{"compound": "single gas-phase pair of neutral H and Rh atoms", "system": "state: lowest found, energy reference: free atoms", "method": "scalar-relativistic CCSD(T)", "remark": "not checked against measurements", "interatomic potential energy U(r) at r = 0.6 Å [eV]": 56.69, "interatomic potential energy U(r) at r = 0.7 Å [eV]": 30.75, "interatomic potential energy U(r) at r = 0.8 Å [eV]": 16.44, "interatomic potential energy U(r) at r = 0.9 Å [eV]": 8.199, "interatomic potential energy U(r) at r = 1 Å [eV]": 3.304, "interatomic potential energy U(r) at r = 1.1 Å [eV]": 0.373}